First-principles data

LAK on r2SCAN geometries gives an O atom (bonded to 1 In and 2 Ga; 3.56 Å from the defect) at interstitial H (charge -1; as a hydroxyl; nearest metals Ga at 2.4 Å, In at 2.6 Å, Ga at 2.7 Å, Ga at 2.9 Å and Zn at 3.1 Å) in a-InGaZnO4 model prepared by cooling at 3 K/ps (remark: such values missed their lab check; a learned potential made the glass; metals trap two of the electrons, and in HSE06 such forms are almost never as stable as charge +1) a quadrupole coupling C_Q of ¹⁷O of 5.32 MHz.